Simulation summary

According to transition-state theory on optB88-vdW//r2SCAN+rVV10, tetrakis(dimethylamido)hafnium adsorbed on a full inhibitor layer of acetylacetone (enol) (bound by Hacac + OH* → C5H7O2* + H2O; 2.0 per nm²), less one molecule per cell, on amorphous TiO₂ surface bearing 4.1 OH groups per nm² (A = 1.46 nm² per cell) (remark: not checked against measurements; one patch of a glass that a learned potential made; with estimated vibrations) has an activation energy of non-dissociative desorption at 250 °C (Arrhenius) of 1.84 eV, a log10[k_des,mol (s⁻¹)] at 150 °C of 2.0, a log10[k_des,mol (s⁻¹)] at 250 °C of 6.2 and a log10[k_des,mol (s⁻¹)] at 350 °C of 9.1.

According to DD-PBE0 on HSE06 geometries, a Cl_C center in C (space group Fd-3m, No. 227) (charge -2, spin 1/2, about Cs symmetry, nucleus: C with 3 C at 1.48 to 1.49 Å and 1 Cl at 2.06 Å, with the most spin) has a ¹³C Fermi contact term a of 166 MHz, an axial component b of the carbon-13 hyperfine tensor (A∥ = a + 2b) of 59.3 MHz and a spin-up minus spin-down electron count in the atom's Voronoi cell of 0.493 electrons.

According to transition-state theory on ωB97M-V//r2SCAN+rVV10 with a CCSD(T) cluster correction, the etch step (*O)3Si(OH) + FNO(g) → (*O)3SiF + OH(NO)(g) (FNO replacing OH) on a-SiO₂ surface, OH coverage 4.1 nm⁻² (initial d(Si–O) = 1.59, 1.61, 1.64, 1.65 Å at one Si site, 1.45 nm² supercell) (remark: r2SCAN+rVV10 missed its lab check on barriers; a lower path may exist; one patch of a glass that a learned potential made; one site of one small amorphous model; the saddle may be that of another motion; the surface is metastable, as it has a lower form) has a log10 of the rate in s⁻¹ at which a free site reacts over the barrier with the gas at 1 Torr, 25 °C of -4.5, a log10 of the rate in s⁻¹ at which a free site reacts over the barrier with the gas at 1 Torr, 250 °C of -2.4, a log10 of the rate in s⁻¹ at which a free site reacts over the barrier with the gas at 1 Torr, 600 °C of -1.1, a log10 of the surface reaction rate constant in s⁻¹ at 25 °C, from the adsorbed state of -0.2, a log10 of the surface reaction rate constant in s⁻¹ at 250 °C, from the adsorbed state of 4.7 and a log10 of the surface reaction rate constant in s⁻¹ at 600 °C, from the adsorbed state of 7.4.

At the DFT (r2SCAN) level, o-Hf₀.₇₅Zr₀.₂₅O₂ (Pca2₁, polar) with 4.69% of O sites vacant and uncompensated (σ = 0, Hf₂₄Zr₈O₆₁ SQS (one configuration), monodomain, direction 1 = longest axis, direction 3 = +P defined from the fluorite structure) (remark: not checked against measurements) shows a piezoelectric coefficient d33 of -2.9 pm/V, a piezoelectric coefficient d31 of -2.6 pm/V, a piezoelectric coefficient d32 of -1.8 pm/V, a piezoelectric coefficient d15 of -2.6 pm/V, a piezoelectric coefficient d24 of 7.0 pm/V and a d33,f (clamped film, along c) of -4.24 pm/V.

At the ωB97X-D3(BJ) level, gaseous VCl3(NHMe) (name: trichloro(methylamido)vanadium) shows a center-to-ligand V-Cl separation of 2.156 angstrom, a distance between V and N of 1.770 angstrom, a minimum Cl-V-Cl angle of 112 deg, a widest angle at vanadium between two V–Cl bonds of 115 deg, a smallest chlorine–vanadium–nitrogen angle of 105 deg and a maximum bond angle θ(Cl-V-N) of 106 deg.

At the HSE06 ΔSCF on r2SCAN+rVV10 geometries level, a C atom (in C5HF6O2, which has no bond to the surface; bonded to O and 2 C; one of 2 alike) of reacted hexafluoroacetylacetone (enol) (split into C5HF6O2 (with no bond to the surface) and H (on N)) on AlN(0001), with NH2 on three in four of the top Al atoms and NH3 on the rest (coverage 1.00 per nm²) (remark: not checked against measurements; the slab has an unscreened polarization field; other products may be lower) shows a relative C 1s binding energy (zero at C bonded to O and 2 C in Hhfac vapour, 1.23, 1.43 and 1.54 Å from the neighbouring heavy atoms) of -3.60 eV.

According to PBEsol ΔSCF on r2SCAN+rVV10 geometries, an Al atom (bonded to 2 C and Cl, and to O of the surface) of intact adsorbed AlMe2Cl on hydroxylated α-Al2O3(0001), with 15.3 bridging OH per nm² (coverage 0.73 per nm²) (remark: its lab check passed, but had no case like this; its calibration, in a metal, may not carry over) has an Al 2p3/2 core-level binding energy (CLBE, from the surface's pre-adsorption vacuum level, aligned to one measured peak) of 77.43 eV.

According to DFT-LDA, La-substituted GaN in the layered hexagonal phase, kept flat, with La at 8.33% cation-site occupancy (in-plane cell vectors of the wurtzite phase's (0001) plane scaled by 0% biaxial strain, one special quasi-random Ga₄₄La₄N₄₈ cell) (remark: not checked against measurements) has a film energy relative to the wurtzite-type film of 506.9 meV per formula unit.

According to HISS, an undercoordinated O with one Si neighbor near the interface of amorphous SiO₂ on monolayer MoS₂ (0.5 Å into the amorphous SiO2 from interface 1, Fermi level at the VBM of monolayer MoS2, against H2 molecules) (remark: one site in one model; includes a wider rearrangement of the stack; not converged with the cell's size; not checked against measurements) has a formation energy relative to the H-passivated site (q = +1) of 1.83 eV and a formation energy relative to the H-passivated site (q = 0) of 3.15 eV.

At the r2SCAN with half a core hole level, an O atom (neighbours Zn at 1.95 Å (which has 4 O), Zn at 2.04 Å (4 O), In at 2.05 Å (5 O), In at 2.14 Å (6 O)) in amorphous oxide with a metal composition of In:Ga:Zn = 1:1:2 (defect-free, melt-quenched sample 1, broadened by 1 eV, energy scale aligned to the experimental peak of ZnO) (remark: not checked against measurements; a learned potential made the glass) shows a cross section at the 1st of 4 maxima in the O K-edge NEXAFS spectrum of 0.95 Mb, a cross section at the 2nd of 4 maxima in the O K-edge NEXAFS of 0.63 Mb, an O K-edge XAS peak height (absolute cross section, 3rd of 4 peaks) of 1.11 Mb and an O K-edge NEXAFS peak height (absolute cross section, 4th of 4 peaks) of 0.45 Mb.

At the HSE06 on HSE06+D3(BJ) geometries level, an S atom (bonded to 3 Mo at 2.39 Å; 1.5 Å into the monolayer MoS2 from the interface) in a stack of h-BN on monolayer MoS2 (remark: one small model of the interface) shows a net charge on S from ground-state IAO population analysis of -0.19 e.

At the CCSD(T)//ωB97X-D3(BJ) level, the gas-phase dissociative ionization e⁻ + GeH3(SH) → GeH3⁺ + SH + 2 e⁻ (remark: not checked against measurements) shows a 0 K thermochemical threshold energy of 11.26 eV.

According to r2SCAN-D4/SMD//B3LYP-D4, Si-O bond breaking by H2O, with assistance from H₃PO₄, in the water-solvated Si(OH)₂F-OSiH₃ cluster model of SiO₂ (associative pathway, 3 additional explicit waters, etchant concentration 1 mol/L) (remark: this method missed its lab check; a structure keeps a stray imaginary mode) has a relative free energy ΔG of the adduct INT3 at 25 °C with the separated reactants as reference of 40.0 kJ mol⁻¹.

According to HSE06 + transition-state theory with r2SCAN prefactors, interstitial H in amorphous Ga-Zn oxide (Ga:Zn = 1:5) (mean over samples) (remark: a learned potential made the glass; the activation energy is too high, to judge by measurements) has an activation energy of diffusion for the defect in the +1 charge state, 100–400 °C of 1.25 eV.

At the r2SCAN ΔSCF level, an In atom (neighbours O at 2.08, 2.09, 2.10, 2.11 and 2.15 Å; nearest metal Ga at 2.95 Å) in amorphous oxide with a metal composition of In:Ga:Zn = 2:1:2 (defect-free, melt-quenched sample 1) (remark: not checked against measurements; a learned potential made the glass) shows an In 3d core-level shift (CLS) from the mean In binding energy in the pristine film of -0.40 eV.

At the ωB97M-V//ωB97X-D3(BJ) level, the gas-phase dissociation MoOF4⁻ → MoOF3 + F⁻ (remark: not checked against measurements) shows a fragmentation energy at 0 K of 4.44 eV.